Calculated properties

formula & symmetry & functional & formation energy from the elements [eV/atom] \\
\hline
Er(IO₃)₃·2H₂O & P1̄, No. 2 & r2SCAN+rVV10 & -1.12 \\